First-principles data

| crystal | symmetry | system | theory | result |
|---|---|---|---|---|
| Ge4Se3S | P-1 | point defect Zn_i, ordered alloy | r2SCAN+rVV10 | zinc Bader net charge at a total defect charge of +2 0.69 e; zinc Bader net charge at a total defect charge of 0 0.71 e |
| InAlP2 | P-4m2 | Zn on In's site | r²SCAN | zinc Bader net charge at a total defect charge of 0 0.67 e; zinc Bader net charge at a total defect charge of -1 0.68 e |